Simulation summary

ωB97M-V/SMD//B3LYP-D4 with no outer waters gives aqueous [CrF(H2O)5]²⁺ (octahedral, quartet) a Wiberg index for the chromium–fluorine bond of 0.59, a min. Cr–O(aqua) Wiberg bond order (WBO) of 0.29 and a max Wiberg BO for Cr–aqua bonds of 0.35.